Computed values

| compound | space group | case | functional | remark | density of states within about 0.4 eV of the Fermi level [states/eV per atom] |
|---|---|---|---|---|---|
| ordered LaAgSi0.5Sn0.5 | P3m1, no. 156 | neutral V_{Si}, 24-site supercell | DFT (r2SCAN) | doubtful: the cells may differ in a second way, such as a distortion that only some of them made, so their differences needn't come from the stated change | 0.443 |
| B2 VRu | Pm-3m | Lu substituting for V, 12.5% Lu | DFT (LDA) | - | 1.349 |